Computed values

Within PBEsol on HSE06 geometries, the V(N)–P(N) pair in wurtzite GaN in P63mc (charge 0, spin 1/2, about Cs symmetry, nucleus: Ga with 4 N at 1.94 to 1.95 Å, 3.2 Å from the atom with the most spin, mean of 2 alike) (remark: the isotropic part lacks core polarization) is found to have an A_iso(⁶⁹Ga) of 55.3 MHz and a dipolar hyperfine coupling T(⁶⁹Ga) (A∥ = A_iso + 2T) of 2.17 MHz.
Within r2SCAN ΔSCF on r2SCAN+rVV10 geometries, an O atom (in O2; bonded to O, and to Si of the surface; one of 2 alike) of reacted O2 (inserted into a surface Si-Si bond) on (OH + H)/Si0.5Ge0.5(100) (Si–OH and Ge–H on each dimer, alternate sides of the row) (coverage 0.82 per nm²) (remark: not checked against measurements; one random arrangement of the alloy; other products may be lower) is found to have a ΔBE_initial(O 1s) vs. O bonded to 2 H in H2O(g) of 1.26 eV.
Within transition-state theory on rev-vdW-DF2//r2SCAN+rVV10, the reaction O-[C3H9Si]* + HfCl4 → O-HfCl3* + [C3H9Si]Cl at a full inhibitor layer of (dimethylamino)trimethylsilane (bound by SiMe3(NMe2) + H* → SiC3H9* + C2H7N; 2.5 per nm²) on amorphous Si2N2O slab bearing NH2 (1.7 nm⁻²), OH (3.4 nm⁻²) and NH (3.4 nm⁻²) (1.18 nm² cell, gas at 10 Pa) (remark: not checked against measurements; its edge-sharing tetrahedra may be unusually reactive; one patch of a glass that a learned potential made; the slab has a lower form; with estimated vibrations) is found to have an Arrhenius activation energy referenced to the adsorbed state at 250 °C of 1.89 eV, a log10 of the first-order rate constant for reaction of the adsorbed species, in s⁻¹, at 250 °C of -5.1, a log10(k_rev/s⁻¹) at 250 °C of 1.3 and a log10 of the reactive sticking probability at 250 °C of -21.4.
the gas-phase reaction As(NMe2) → As + NMe2 was studied in ωB97M(2)//PBE0-D3(BJ) (remark: not checked against measurements; a ground state's spin is unsure), where its bond strength as the dissociation enthalpy at T = 298 K equals 221.5 kJ mol⁻¹.